crystal & functional & remark & conduction band offset (KTa$_{0.5}$Nb$_{0.5}$O$_3$ relative to AgTa$_{0.25}$Nb$_{0.75}$O$_3$) [eV] \\
\hline
AgTa0.25Nb0.75O3/KTa0.5Nb0.5O3 on KTa0.5Nb0.5O3(001) & a dielectric-dependent hybrid+SOC & this method failed a lab check: barrier for electrons & 0.220 \\